Calculated properties

Compound, Symmetry, System, Functional, Result
gallium(III) arsenide, -, "lithium incorporated on the gallium sublattice (LiGa), charge -2, atom: As with 3 Ga at 2.40 to 2.41 Å and 1 Li at 2.42 Å, 2.4 Å from the defect", DFT (r2SCAN), Bader charge of As (ground state) -0.77 e; change in the Bader charge of As (from the perfect crystal) -0.10 e
carborundum, P6_3mc, "arsenic occupying the silicon site at a single Shockley fault with (3,1) stacking on the (0001) plane, 4H, Zhdanov sequence towards the Si face, q = +1", r2SCAN (VASP), Bader charge of As (on the site nearest the fault plane) 1.3 e; shortest As-C distance (on the site nearest the fault plane) 1.927 Å; displacement of As off its site (on the site nearest the fault plane) 0.00 Å; Bader charge of As (far from the fault) 1.3 e; shortest As-C distance (far from the fault) 1.928 Å; displacement of As off its site (far from the fault) 0.00 Å
indium(III) arsenide, F-43m, "As substituting for In at the (111) coherent twin boundary, rotation twin, q = 0", DFT (r2SCAN), Bader charge of As (on the site nearest the fault plane) 0.26 e; distance from As to its nearest atom (on the site nearest the fault plane) 2.63 Å; Bader charge of As (far from the fault) 0.26 e; distance from As to its nearest atom (far from the fault) 2.632 Å; relaxation volume (far from the fault) 1.5 Å³
CuAu-type In0.5Ga0.5As, -, "vacancy-hydrogen pair (V_{Ga}–H_{i}), alternating In and Ga (001) planes (real alloy largely random), charge state -2", DFT (r2SCAN), Bader charge of As (one atom 2.1 Å from the defect's centre) -0.29 e; Bader charge of As (mean over 2 atoms 2.5 Å from the defect's centre) -0.57 e; Bader charge of As (one atom 2.6 Å from the defect's centre) -0.55 e; Bader charge of Ga (one atom 3.7 Å from the defect's centre) 0.68 e; Bader charge of In (mean over 2 atoms 3.7 Å from the defect's centre) 0.70 e; Bader charge of In (mean over 2 atoms 4.0 Å from the defect's centre) 0.68 e
aluminium nitride, P6_3mc, "As_N at the inversion domain boundary with the IDB* structure on the (10-10) plane, in the q = 0 charge state", DFT (r2SCAN), Bader charge of As (on the site nearest the fault plane) -2.33 e; distance from As to its nearest atom (on the site nearest the fault plane) 2.208 Å; Bader charge of As (far from the fault) -2.31 e; distance from As to its nearest atom (far from the fault) 2.224 Å; relaxation volume (far from the fault) 17.7 Å³
gallium(III) nitride, -, "arsenic-fluorine pair (AsN–FN), charge +2, atom: As with 4 Ga at 2.23 to 2.28 Å, part of the defect", DFT (r2SCAN), Bader charge of As (ground state) -0.91 e
ruthenium metal, Fm-3m, substitutional As on the Ru site at the (111) intrinsic stacking fault, r2SCAN (VASP), Bader charge of As (on the site nearest the fault plane) -0.1 e; shortest As-Ru distance (on the site nearest the fault plane) 2.688 Å; displacement of As off its site (on the site nearest the fault plane) 0.06 Å; Bader charge of As (far from the fault) -0.2 e; shortest As-Ru distance (far from the fault) 2.726 Å; displacement of As off its site (far from the fault) 0.00 Å